DFT results

Q: What does r²SCAN give for Ti4SiN2 (Cmcm)?
A: The energy of formation is -1.44 eV/atom.

Task: estimate the optB88-vdW result for PdSi2Ti2 (P4/mbm, no. 127) (remark: doubtful: it includes the strain energy of another functional's geometry).
Answer: energy of formation -0.69 eV/atom

Task: estimate the LAK result for HfMgO5Ti (Cmc2_1, no. 36) (remark: doubtful: it includes the strain energy of another functional's geometry).
Answer: energy of formation -3.51 eV/atom

Q: What does HSE give for CsCl-type CaPd (Pm-3m, no. 221) (remark: doubtful: it includes the strain energy of another functional's geometry)?
A: The energy of formation is -0.75 eV/atom.